Calculated properties

Crystal	Space group	Case	Functional	Remark	Result
hexagonal Pb₂Bi	P6/mmm	-	r2SCAN meta-GGA	without LO-TO splitting	top optical phonon 74 cm⁻¹
RuTl3	P42/mnm	-	PET-OMat-S (machine-learned potential)	-	lowest optical phonon at the zone centre (negative if imaginary) 23.74 cm⁻¹
tetragonal VMnAs	P4/nmm	under biaxial strain of +0.75% in the (100) plane	DFT (PBEsol)	doubtful: the cells may differ in a second way, such as a distortion that only some of them made, so their differences needn't come from the stated change	density 7.437 g/cm³; mean distance to the nearest neighbour 2.461 Å; shortest distance from V to its first shell of neighbours 2.511 Å; longest distance from V to its first shell of neighbours 2.781 Å; strain normal to the (100) plane -1.541 %
HgZnSSe	P3m1	-	HSE06@PBE	-	computed band gap 1.1 eV
tetragonal SrTi₂HfO₆	P4/mmm	-	r2SCAN meta-GGA	-	volume 12 Å³ per atom
tetragonal Ti₂VC₂N	I4mm	-	DFT (PBE)	doubtful: it includes the strain energy of another functional's geometry	energy of formation -1.0 eV per atom
tetragonal MgCuO₂	P4mm	at the lattice parameters of MgSnO₂	revPBE+D3(BJ)	doubtful	density of states within about 0.2 eV of the Fermi level 0.196 states/eV per atom
monoclinic BiPN₂Cl₄	Cm	-	PBE+D3(BJ)	doubtful	hole mass (harmonic mean over directions) 3.721 m_e
rhombohedral LaYAl₂O₆	R32	under biaxial strain of +0.8% in the (0001) plane	DFT (PBEsol)	-	energy relative to the unstrained cell 1.858 meV/atom; mean in-plane stress, positive in tension 3.634 GPa
GeSnS₂Se₂	-	ultrathin sheet	DFT (PBEsol)	-	ionization potential 5.9 eV
LaScAl2O6	R32	-	DFT (PBE)	-	mean electron mass 2.13 electron masses
rhombohedral HfTi₂V₂N₅	R3m	under biaxial strain of +0.8% in the (0001) plane	GFN1-xTB (tight binding)	-	energy relative to the unstrained cell 1.822 meV/atom; mean in-plane stress, positive in tension 3.768 GPa
orthorhombic ordered In₀.₅Ga₀.₅Te	I222	under an applied pressure of 2 GPa	r2SCAN meta-GGA	-	longest distance from Ga to its first shell of neighbours 3.546 Å; change in volume -6.873 %
rhombohedral PbCdTe₂	R3̄m	under uniaxial strain of -1.2% in the [0001] direction	r2SCAN meta-GGA	-	energy relative to the unstrained cell 0.641 meV/atom; uniaxial stress, positive in tension -0.541 GPa
hexagonal ordered AlSe₀.₅S₀.₅	P6̄m2	-	PBE+D3(BJ)	-	bulk modulus 32 GPa
monoclinic WTiV₂O₈	P2/m	-	DFT (PBE)	-	energy of formation -2.4 eV per atom
trigonal CoPdGe	P3m1	-	DFT (PBE)	-	energy of formation 0.0 eV per atom
monoclinic Pt₂Pd₂GeSi₃	Pm	-	PET-MAD-S 1.6 (machine-learned potential)	without LO-TO splitting	top optical phonon 379 cm⁻¹
rhombohedral BaSc₂ZrO₆	R32	-	DFT-LDA	-	computed smallest direct gap 2.999 eV
monoclinic SnSi₂Ge₃	Cm	Cm ordered phase	DFT (PBE)	-	energy relative to the Imm2 order 14.54 meV/atom
orthorhombic AuAl	Pnma	-	DFT (PBEsol)	-	volume 17 Å³ per atom
tetragonal MoC₂	I4/mmm	-	DFT (PBE)	-	volume 9 Å³ per atom
δ-WN	P-6m2	at 16 GPa	PET-MAD-S 1.6 (machine-learned potential)	-	lowest optical phonon at the zone centre (negative if imaginary) 462.1 cm⁻¹
tetragonal Ge₂ZrTiO₆	I4mm	-	DFT (PBE)	-	computed band gap 1.5 eV